First-principles data

Within r2SCAN, MoSn2O6 [P4_2/mnm] is found to have a ΔH_f of -1.9 eV atom⁻¹.

Within mBEEF, Ni2Cu4In7Sn [Pm] (remark: doubtful: it includes the strain energy of another functional's geometry) is found to have a ΔH_f of 0.0 eV atom⁻¹.

Within PBEsol, LiNbRhTl [F-43m] is found to have a ΔH_f of -0.2 eV atom⁻¹.

NiIr2Se4 [C2/m] was studied in LDA (remark: doubtful: it includes the strain energy of another functional's geometry), where its ΔH_f equals -0.2 eV atom⁻¹.

Pt2B [P6_3/mmc] was studied in RPA@r2SCAN, where its ΔH_f equals -0.2 eV atom⁻¹.

Within PBEsol, Co2PtNi [Pmma] is found to have a ΔH_f of -0.1 eV atom⁻¹.

BaCa6 [R-3] was studied in PBEsol, where its ΔH_f equals 0.0 eV atom⁻¹.

Within PBEsol, Sr2Cu2TiSe5 [C2/m] is found to have a ΔH_f of -1.2 eV atom⁻¹.

Mg4Ag2Au4InPb [P2/m] was studied in r2SCAN, where its ΔH_f equals -0.3 eV atom⁻¹.

Sr3Au2Sn3Pb [P-1] (0% unlike-species pairs, P1 ordering) was studied in PBEsol, where its ΔH_f equals -0.6 eV atom⁻¹.

Within BEEF-vdW, HfZr3Co4 [Pmmm] (remark: doubtful: it includes the strain energy of another functional's geometry) is found to have a ΔH_f of -0.3 eV atom⁻¹.

Sn3Si3C4Ge2 [Pmm2] was studied in LDA (remark: doubtful: it includes the strain energy of another functional's geometry), where its ΔH_f equals 0.3 eV atom⁻¹.

Within WC, iron mononitride (FeN) [I4/mmm] (remark: doubtful: it includes the strain energy of another functional's geometry) is found to have a ΔH_f of -0.1 eV atom⁻¹.

TiSHBr [R3m] was studied in RPA@r2SCAN, where its ΔH_f equals -1.1 eV atom⁻¹.

Within PBEsol, K3NiO2 [P4_2/mnm] is found to have a ΔH_f of -1.0 eV atom⁻¹.

Within LDA, WTa2S4Se2 [P3m1] (remark: doubtful: it includes the strain energy of another functional's geometry) is found to have a ΔH_f of -1.0 eV atom⁻¹.